When the (0001) surface of GaInO3 (space group R-3) (14.1 Å film) is calculated with PBE+D4 (remark: doubtful: it includes the strain energy of another functional's geometry), the surface energy is 1.44 J/m².

We ran DFT-PBE on a sheet of WMoO6 (space group Pmc21) (1 layer) (remark: doubtful) and found that its ionization potential is 7.90 eV.

When a (100) slab of SiSn (space group Ama2, No. 40) (6.3 Å thick hydrogen-passivated film) is calculated with DFT-PBEsol (remark: doubtful: the reference from which the result counts may be unsound), the surface energy relative to the bulk and H2 molecules is 0.181 J/m².

We ran DFT-PBEsol on CoNiSi4 (space group P4/mmm) and found that its volume is 12.6 Å³ per atom.

When silica (SiO2) (space group C2, No. 5) is calculated with DFT-PBEsol, the lattice constant a is 7.631 Å, the lattice constant b is 12.01 Å and the lattice constant c is 4.938 Å.

We ran HSE06@PBE on the (001) surface of KSbS2 (space group C2/c) (5.9 Å film) and found that its ionization potential is 5.37 eV.

We ran DFT-PBE on a (100) slab of C38-type manganese aluminum germanide (5.8 Å thick film) and found that its net moment is 0.74 μB per atom.

We ran hybrid DFT (HSE06) on Si substituting for Ga in zinc-blende GaP (space group F-43m) (12.5% Si) (remark: doubtful) and found that its net spin moment of the cell is 0.000 μB and its largest spin moment on one atom is 0.000 μB.

When a (111) slab of nickel (Ni) (17.8 Å thick film) is calculated with DFT (LDA) (remark: doubtful), the net moment is 0.58 μB per atom.

When SnGe (space group F-43m, No. 216) is calculated with optB88-vdW, the density of states within about 0.4 eV of the Fermi level is 0.076 states/eV per atom.

When an isolated sheet of Sb3GaSe4Te2 is calculated with DFT-PBEsol (remark: doubtful), the ionization potential is 4.82 eV.

When an isolated sheet of WSSe (space group P-3m1, No. 164) (2L) is calculated with SCAN, the electron affinity is 4.35 eV.

When VCoSi (space group F-43m) is calculated with DFT (r2SCAN) (remark: without LO-TO splitting), the top optical phonon is 373 cm⁻¹.

We ran DFT (r2SCAN) on Zn3Cd5S4Se4 (space group Cm, No. 8) and found that its energy of formation is -0.78 eV per atom.

When a neutral molybdenum monovacancy in 3R-molybdenum disulfide (space group R3m, No. 160) (in-plane strain: -1% biaxial, plane: (0001), cell size: 36 atoms, μ_Mo at the Mo-rich limit) is calculated with rev-vdW-DF2, the defect formation energy is 7.05 eV.

We ran DFT-PBEsol on an antimony-on-sulfur substitution (next to 1 Cd and 3 Zn) in ZnHgCdS3 (space group P3m1, No. 156) (8.33% Sb doping) (remark: doubtful: the moment doesn't fit the electron count, so bands are partly filled on this k-mesh) and found that its computed gap between filled and empty levels is 0.000 eV.

We ran MACE-MPA-0 (machine-learned potential) on the (11-20) surface of InAlPAs (space group P3m1) (6.1 Å film) and found that its surface energy is 0.49 J/m².

When a neutral nitrogen monovacancy (site 2 of 2) in boron nitride (BN) (space group P-6m2, No. 187) (36-atom simulation cell, -3% equibiaxial strain parallel to (0001)) is calculated with rev-vdW-DF2, the net spin moment of the cell is 0.999 μB and the largest spin moment on one atom is 0.093 μB.

When In2SeS (space group P-6m2, No. 187) is calculated with r2SCAN+rVV10, the computed widest gap near the Fermi level is 0.930 eV and the computed gap between filled and empty levels is 0.930 eV.

We ran DFT-PBE on a (0001)-oriented film of rhodium (Rh) (slab thickness of about 11 Å) and found that its work function is 5.22 eV.

We ran PBE+D3(BJ) on CdPbI4 (space group R-3m, No. 166) and found that its lattice constant a is 4.367 Å and its lattice constant c is 41.89 Å.

When SeS11 (space group C2) is calculated with r2SCAN+rVV10 (remark: doubtful: it includes the strain energy of another functional's geometry), the energy of formation is -0.05 eV per atom.

When a (110)-oriented film of indium nitride (InN) (slab thickness of about 8 Å) is calculated with DFT-PBE, the density of states within about 0.2 eV of the Fermi level is 0.236 states/eV per atom.

When a (11-20) slab of AlGa4P5 (space group R3m, No. 160) (5.7 Å thick film) is calculated with revPBE, the computed smallest direct gap is 0.537 eV.